Simulation summary

Q: What does PBE give for O4SiZn2-II (-0.75% biaxial strain in the (001) plane) (remark: doubtful)?
A: The directional harmonic mean hole mass ⟨1/mh*⟩⁻¹ is 3.045 m_e.

Q: What does MACE-MPA-0 (machine-learned potential) give for As2Ga3P [Cm] (+1% uniaxial strain along [010])?
A: The elastic strain energy is 0.718 meV atom⁻¹ and the uniaxial stress (tension positive) is 1.009 GPa.

Q: What does PBE+D3(BJ) give for S3SeZr2 [P3m1]?
A: The CBM effective mass is 0.55 m_e.

Q: What does SevenNet-0+D3(BJ) (machine-learned potential) give for As2MgO7Zn [C2] (C2 order with 33% unlike pairs)?
A: The B0 is 111 GPa.

Q: What does HSE06 give for an atomically thin sheet of Ge2SSe?
A: The conduction band minimum below the vacuum level is 3.1 eV.

Q: What does PBEsol give for HLiNbO10P3 [C2] (on the lattice of LiVP3O10H) (remark: doubtful)?
A: The electronic density of states near the Fermi level (within about 0.4 eV) is 0.441 states/eV per atom.

Q: What does PET-MAD-S 1.6 (machine-learned potential) give for Ba2MoO6Ti [P4/mmm] (-3.6% uniaxial strain along [110])?
A: The elastic strain energy is 14.83 meV atom⁻¹ and the uniaxial stress (tension positive) is -10.31 GPa.

Q: What does r²SCAN give for PbTiO3 [Pm-3m] (at 5 GPa)?
A: The computed band-gap energy is 1.9 eV.

Task: estimate the PBEsol result for Sc2InGaS6 [Cm] (remark: without LO-TO splitting).
Answer: highest phonon wavenumber at q = 0 (without LO–TO splitting) 404 cm-1

Q: What does rev-vdW-DF2 give for AlGaSe2Te [R3m]?
A: The enthalpy of formation is -0.5 eV per atom.

Q: What does rSCAN give for NaCl-type LaP (remark: doubtful: it includes the strain energy of another functional's geometry)?
A: The enthalpy of formation is -1.8 eV per atom.
Measurements on LaP (Fm-3m) find a formation enthalpy of -72.2 kcal/mol (NaCl type).

Task: estimate the PW91 result for CuW [P4/mmm].
Answer: electronic density of states near the Fermi level (within about 0.2 eV) 0.772 states/eV per atom and Fermi velocity averaged over the Fermi surface 5.088 10⁵ m/s